{"compound": "antipovite (Cu5O2(PO4)2)", "method": "r2SCAN+U", "net magnetization [Bohr magnetons per atom]": 0.00}
{"compound": "LaPdAu", "space_group": "Cmcm, orthorhombic", "method": "r²SCAN", "net magnetization [Bohr magnetons per atom]": 0.00}
{"compound": "Sc3Ga5O12", "space_group": "Ia-3d, cubic", "method": "r²SCAN", "net magnetization [Bohr magnetons per atom]": 0.00}
{"compound": "Th2NiZnGe2", "space_group": "Pmm2, orthorhombic", "method": "r²SCAN", "remark": "the magnetic order is undecided", "net magnetization [Bohr magnetons per atom]": 0.06}
{"compound": "Cu6Sn5", "space_group": "C2/c", "method": "r²SCAN", "net magnetization [Bohr magnetons per atom]": 0.00}
{"compound": "Ru2MoGa", "space_group": "Fm-3m, cubic", "method": "r²SCAN", "net magnetization [Bohr magnetons per atom]": 0.00}
{"compound": "Sm3Co2Ge3", "space_group": "Cmcm, orthorhombic", "method": "r²SCAN", "remark": "4f moments left out", "net magnetization [Bohr magnetons per atom]": 0.00}
{"compound": "V5C2", "space_group": "C2/c, monoclinic", "method": "r²SCAN", "net magnetization [Bohr magnetons per atom]": 0.00}
{"compound": "BaV3O8", "space_group": "P2_1/m, monoclinic", "method": "HSE06", "net magnetization [Bohr magnetons per atom]": 0.00}
{"compound": "Ag2CdSnSe3S", "space_group": "Cm", "method": "r2SCAN+rVV10", "net magnetization [Bohr magnetons per atom]": 0.00}
{"compound": "alpha-Hg3S2Cl2", "space_group": "I2_13, cubic", "method": "r2SCAN+rVV10", "net magnetization [Bohr magnetons per atom]": 0.00}
{"compound": "Y3Rh4Ge13", "space_group": "Pm-3n, cubic", "method": "r²SCAN", "net magnetization [Bohr magnetons per atom]": 0.00}
{"compound": "CsTe4", "space_group": "Pbcm, orthorhombic", "method": "r2SCAN+rVV10", "net magnetization [Bohr magnetons per atom]": 0.00}
{"compound": "Mg3Ag7Hg2", "space_group": "C2/m, monoclinic", "method": "r²SCAN", "net magnetization [Bohr magnetons per atom]": 0.00}
{"compound": "AlB2-type BaGa2", "method": "r2SCAN+rVV10", "net magnetization [Bohr magnetons per atom]": 0.00}
{"compound": "AgInSiS4", "space_group": "I-4, tetragonal", "method": "r²SCAN", "net magnetization [Bohr magnetons per atom]": 0.00}
{"compound": "Na2VO3", "space_group": "Pnma, orthorhombic", "method": "r2SCAN+U", "remark": "the magnetic order is undecided", "net magnetization [Bohr magnetons per atom]": 0.17}
{"compound": "CoPtF6", "space_group": "R-3, rhombohedral", "method": "r2SCAN+U", "net magnetization [Bohr magnetons per atom]": 0.38}
{"compound": "Cs2CoF5", "space_group": "P4/mmm, tetragonal", "method": "HSE06", "net magnetization [Bohr magnetons per atom]": 0.00}
{"compound": "CaSc2O4", "space_group": "Pnma", "method": "r²SCAN", "net magnetization [Bohr magnetons per atom]": 0.00}
{"compound": "beta-AgVO3", "space_group": "Cm, monoclinic", "method": "r²SCAN", "net magnetization [Bohr magnetons per atom]": 0.00}
{"compound": "GaSe2", "space_group": "P-1", "method": "r2SCAN+rVV10", "net magnetization [Bohr magnetons per atom]": 0.00}
{"compound": "Ba3PdIn2", "space_group": "Pnma, orthorhombic", "method": "r²SCAN", "net magnetization [Bohr magnetons per atom]": 0.00}
{"compound": "Be2TeSe", "space_group": "P-4m2", "method": "r²SCAN", "net magnetization [Bohr magnetons per atom]": 0.00}